Calculated properties

compound; symmetry; case; theory; remark; result
AlSb (F-43m) with S on 3.12% of the Sb sites (5.4×10²⁰ cm⁻³); -; periodic array of neutral dopants, at the undoped r2SCAN+rVV10 lattice, no spin-orbit coupling; LAK on r²SCAN geometries; "not checked against measurements; its carriers are neither clearly free nor bound"; "E_V(doped) − E_V(undoped) with the host cores aligned -0.054 eV; VBM spectral weight 95 %; VBM weight on S 0.6 %"
Al3Sc; Pm-3m; L12 structure, in biaxial tension in (110), equal strains in the plane, free along its normal; r2SCAN; -; "change in volume when biaxially strained by 0.8% 1.3 %; change in volume when biaxially strained by 2% 3.3 %; change in volume when biaxially strained by 4% 6.7 %; change in volume when biaxially strained by 6% 10.3 %; change in volume when biaxially strained by 8% 14.0 %; change in volume when biaxially strained by 10% 17.6 %"